GGA-PBE run on vacancy-ordered double perovskite Cs2PdCl6 in Fm-3m finished: crystallographic density Dx = 3.29 g/cm^3, energy relative to competing phases = -104 meV/atom, cohesive energy Ec = 2.78 eV/atom
r²SCAN run on Mn₂HfIn in Fm-3m, no. 225 finished: formation energy per atom = -0.08 eV/atom
r²SCAN run on TlCa₂BiO₆ in P2₁/c, no. 14 finished: B0 = 124 GPa
r²SCAN run on PbHfN₂ in P4/nmm, no. 129 finished: formation energy per atom = -0.86 eV/atom
PET-OMAD, quasi-harmonic to first order (on a structure that the potential relaxed and DFT didn't) run on ordered Hf₀.₅Ti₀.₅O₂ in P2/c, no. 13 finished: αL (directional avg., 300 K, ML potential) = 9.5 10⁻⁶/K, average coefficient of linear thermal expansion between 300 and 1000 K from a machine-learned interatomic potential = 11.1 10⁻⁶/K, Grüneisen γ (300 K, ML potential) = 1.84
GGA-PBE run on CsK4CuO3 in P4/mmm finished: crystallographic density Dx = 3.14 g/cm^3, energy relative to competing phases = 25 meV/atom, cohesive energy Ec = 2.91 eV/atom
HSE run on Ba₂P₂PoS₅ in P-1, no. 2 finished: computed band gap = 2.13 eV
GGA-PBE run on eta-Fe₅Si₃ finished: highest magnetic moment on any atom = 1.81 μB, magnetization = 0.98 T, absolute value of the spin polarization at EF = 37 %, energy advantage of parallel spin alignment over the best alternative arrangement = 2 meV per magnetic atom; vs lab value: ordered moment 1.05 μB (D8_8 (Mn5Si3 type), for Fe, 0 K, 4d site), saturation magnetisation 0.75 T
HSE run on SiPN3 in Cc finished: computed min. direct gap = 5.85 eV, crystallographic density Dx = 3.00 g/cm^3, energy relative to competing phases = 13 meV/atom
r2SCAN+U run on Li₃Fe₂PdF₁₂ in P2₁/c, no. 14 finished: formation energy per atom = -2.57 eV/atom
r²SCAN run on thorium oxyfluoride in P6₃/mmc, no. 194 finished: magnetic moment per atom = 0.00 μB/atom
r²SCAN run on Pd2CuZn in P4/mmm, no spin finished: shear modulus μ = 60 GPa, E = 160 GPa